Calculated properties

We ran r2SCAN on half-Heusler IrZrAs [F$\bar{4}$3m, cubic] and found that its shear modulus is 68 GPa and its Young's modulus is 179 GPa.
When LaTiAsO6 [P312] is calculated with r2SCAN, the shear modulus is 61 GPa and the Young's modulus is 162 GPa.
When Mg$_{6}$O$_{7}$H$_{2}$ [R$\bar{3}$m, rhombohedral] is calculated with r2SCAN+rVV10, the shear modulus is 91 GPa and the Young's modulus is 217 GPa.
When InZr$_{6}$Sc [Pmmn, orthorhombic] is calculated with r2SCAN, the shear modulus is 42 GPa and the Young's modulus is 109 GPa.
When Os$_{7}$Sc$_{4}$As$_{6}$ [Im$\bar{3}$m, cubic] is calculated with r2SCAN, the shear modulus is 114 GPa and the Young's modulus is 288 GPa.
When ReTaB [P$\bar{6}$2m, hexagonal] (spin-paired calculation) is calculated with PBE, the shear modulus is 188 GPa and the Young's modulus is 470 GPa.
We ran r2SCAN on ScNi2P2 [I4/mmm] and found that its shear modulus is 84 GPa and its Young's modulus is 216 GPa.
When IrGd [Pm$\bar{3}$m, cubic] is calculated with r2SCAN, the shear modulus is 47 GPa and the Young's modulus is 126 GPa.
We ran r2SCAN+rVV10 on V$_{2}$ScRb$_{3}$O$_{8}$ [P$\bar{3}$m1, trigonal] and found that its shear modulus is 32 GPa and its Young's modulus is 81 GPa.
When Ga$_{2}$CoLi [Fm$\bar{3}$m, cubic] is calculated with r2SCAN, the shear modulus is 58.4 GPa and the Young's modulus is 151 GPa.
When BiRbSe$_{2}$ [R$\bar{3}$m, rhombohedral] is calculated with r2SCAN+rVV10, the shear modulus is 22 GPa and the Young's modulus is 54 GPa.
When orthorhombic RuMoP (spin-paired calculation) is calculated with r2SCAN, the shear modulus is 112 GPa and the Young's modulus is 298 GPa.
We ran r2SCAN on TiPtGa [P63/mmc] and found that its shear modulus is 60.1 GPa and its Young's modulus is 161 GPa.
When CdPd$_{5}$As [P4/mmm, tetragonal] is calculated with r2SCAN, the shear modulus is 52 GPa and the Young's modulus is 139 GPa.
We ran r2SCAN on zirconium monoboride [Cmcm, orthorhombic] and found that its shear modulus is 130 GPa and its Young's modulus is 312 GPa.
We ran PBE on HoCo4B4 [P42/nmc] and found that its shear modulus is 105.8 GPa and its Young's modulus is 276 GPa.